Q: What does r2SCAN give for a single Si vacancy in the near-interface region of SiO$_{2}$ on (111)-oriented Si (depth 3.8 Å in Si (interface 2), site coordinated by 4 Si) (remark: one site in one model; shallow levels aren't counted; a nearby site is lower; a lower state of another sort isn't counted; includes a wider rearrangement of the stack; the defect moves or rebonds away from this site)?
A: The stable charge across the gap of Si is 0.00 e.